Calculated properties

According to r2SCAN+U, monoclinic Ag1 As1 O5 V1 in P2_1/c has an electron effective mass m_e* along the c direction of 1.3 m0 and a conduction-band effective mass along the bc-plane normal of 30 m0. According to r2SCAN+rVV10, monoclinic Ca1 Cu1 Sb1 Te3 in P2_1/m has a Cu–Te nearest-neighbor distance of 2.61 Å, a Sb–Te nearest-neighbor distance of 3.00 Å and a Ca–Te nearest-neighbor distance of 3.20 Å. At the DFT-r2SCAN level, trigonal Ca1 N6 Sr3 Tc2 in P-3m1 shows an energy above the hull (EAH) of 43 meV/atom, a cohesion energy of 4.89 eV atom⁻¹ and a ρ of 4.33 g/cc. According to r2SCAN+rVV10, orthorhombic Sc1 Te3 Y2 in Immm has an ε_1 at 633 nm of -2.0 and a dielectric loss factor ε″ at 633 nm wavelength of 2.9.